DFT results

r²SCAN gives the (001) surface of double perovskite OsSm2LiO6 (top layer half a layer of Sm2O2, then 2 O, LiOs, 2 O, Sm2O2 and 2 O) (remark: 4f moments left out) a local moment on the osmium atoms nearest the surface of 1.28 Bohr magnetons.